compound & system & method & remark & defect level (+2/+1) measured from the valence band edge of monoclinic HfO$_{2}$ [eV] \\
\hline
Si on Hf's site near the interface of monoclinic HfO2(001) on amorphous SiO2 & 3.9 Å into the monoclinic HfO$_{2}$ layer from interface 1, 7-fold coordinated by O & TASK & one site in one model; a metastable level in HSE06; includes a wider rearrangement of the stack; involves a charge at which the stack's own anions bond to each other; the same calculation in HSE06 missed its lab check & 0.90 \\